Compound & Symmetry & System & Method & Result \\
\hline
Au7AgGa2Sb2 & I4/mmm, No. 139 & - & r²SCAN+SOC & density of states N(E) averaged over approximately E_F ± 0.4 eV 0.372 states/eV per atom \\
Mg2IrAl3 & R-3m & Ag substituting for Ir, 1 in 8 & GGA-PBEsol & density of states N(E) averaged over approximately E_F ± 0.4 eV 0.371 states/eV per atom \\
V3SnO8 & P2 & neutral O vacancy (site 3 of 4), 24-atom cell & HSE & density of states N(E) averaged over approximately E_F ± 0.4 eV 0.006 states/eV per atom; net spin magnetic moment per cell 8 μB; largest on-site spin moment 1.578 μB \\
Ta2WMn & Fm-3m, No. 225 & - & HSE & density of states N(E) averaged over approximately E_F ± 0.4 eV 0.617 states/eV per atom; shear modulus (VRH average) 101.5 GPa; Young's modulus (Voigt–Reuss–Hill average) 268.0 GPa; stiffness matrix element C11 443.0 GPa; stiffness matrix element C12 151.6 GPa; stiffness matrix element C44 79.37 GPa \\
TaW3S7Te & P3m1 & Cl substituting for S (site 3 of 7), 1 in 28 & rVV10 & density of states N(E) averaged over approximately E_F ± 0.4 eV 0.318 states/eV per atom \\
Nb3W9S17ClTe6 & P31m, No. 157 & - & optB88-vdW & density of states N(E) averaged over approximately E_F ± 0.4 eV 0.237 states/eV per atom \\
HfPt2Si2 & I4/mmm, No. 139 & - & AM05 & density of states N(E) averaged over approximately E_F ± 0.4 eV 0.516 states/eV per atom \\
Ni2Ag2Cu2Al9 & P3m1, No. 156 & neutral point defect Vac_Al (site 6 of 9), 45 atoms/cell & optPBE-vdW & density of states N(E) averaged over approximately E_F ± 0.4 eV 0.221 states/eV per atom \\